P on Ge's site with added H near the interface of pseudomorphic Si0.5Ge0.5 on Si(001), in the Si0.5Ge0.5, 3.5 Å away from interface 1 by DFT-HSE06 (remark: one site in one model; the passivant doesn't stay bonded at the defect; not checked against measurements) => passivation energy referenced to molecular H2 (negative = exothermic, EF at mid-gap of Si0.5Ge0.5) 0.97 eV
N on C's site with added H near the interface of nitrided SiO2 on the polar faces of 4H-SiC, 6.4 Å into the 4H-SiC from interface 1, the Si face, (0001), of 4H-SiC against nitrided SiO2 by DFT-HSE06 (remark: one site in one model; not checked against measurements) => reaction energy ΔE for passivation with H2 molecules as the atom reservoir (ΔE < 0 if exothermic, EF at midgap in 4H-SiC) 1.78 eV
an N vacancy with added H near the interface of Al2O3 on GaN(0001), 4.1 Å into the GaN from interface 1, the Ga face, (0001), of GaN against Al2O3 by DFT-r2SCAN (remark: one site in one model; the passivant doesn't stay bonded at the defect; not checked against measurements) => passivation energy referenced to molecular H2 (negative = exothermic, EF at mid-gap of GaN) 0.23 eV
V_O + H near the Al2SiO5/GaN(0001) interface, GaN(000-1)/a-Al2SiO5, N face, interface 2, distance 1.1 Å into a-Al2SiO5 by DFT-r2SCAN (remark: one site in one model; a lower structure may be missing; the passivant doesn't stay bonded at the defect; includes a wider rearrangement of the stack; its depth differs with its charge; not checked against measurements) => passivation energy referenced to molecular H2 (negative = exothermic, EF at mid-gap of GaN) -1.20 eV